Simulation summary

Q: What does vdW-DF3-opt1 give for ScBiO4 (Cmmm) ((010) in-plane biaxial strain of +1%)?
A: The volume is 13.2 Å³ per atom.

Task: estimate the PET-OMat-S (machine-learned potential) result for Sn2Ge3Se2Te3 (R-3m).
Answer: bulk modulus 46 GPa

Q: What does optB88-vdW give for GaBSb2 (P-4m2)?
A: The shear modulus (Hill average) is 40.66 GPa, the Young's modulus (Hill average) is 99.31 GPa, the elastic constant C11 is 117.2 GPa, the elastic constant C12 is 21.72 GPa, the elastic constant C13 is 37.39 GPa and the elastic constant C33 is 107.1 GPa.

Q: What does rVV10 give for Ta4ReTe10 (Cm) ((001) in-plane biaxial strain of +2%)?
A: The theoretical band gap is 0.00 eV.